Calculated properties

At the r2SCAN level, Hf3Zr3PdSb2 [P-62m, no. 189] (biaxially strained by +3% in the (0001) plane) shows a strain component in the direction normal to (0001) of -2.523 %.